Crystal  Symmetry  Functional  Remark  Bulk modulus [GPa]
Ti2SiN  R3m  SevenNet-l3i5 (machine-learned potential)  -  181
Sr2AgAu3Al6 intermetallic  P-6m2  DFT-PBEsol  -  85
YLuPAsO8  I-4m2  DFT-PBEsol  -  146
TaW2Ru intermetallic  Pm  DFT-PBEsol  -  290
ordered NiGa0.5Al0.5  Fm-3m  DFT-r2SCAN  -  177
NbNiCu2 intermetallic  P4mm  MACE-MPA-0 (machine-learned potential)  doubtful: it relaxed to a cell whose proportions differ from the given one's by over 8%  150
TiPtSSe3  Pm  rVV10  -  43
Mg4RhAg intermetallic  P4/mmm  N12  -  67
InAl2P3 (indium aluminum phosphide)  I-4m2  DFT-r2SCAN  -  83
YInSe2  R-3m  PET-OMAD-S (machine-learned potential)  -  40
HfSnGe2O8  Imm2  DFT-PBEsol  -  207
Cd6S3Se2Te  P-4m2  DFT-PBEsol  -  54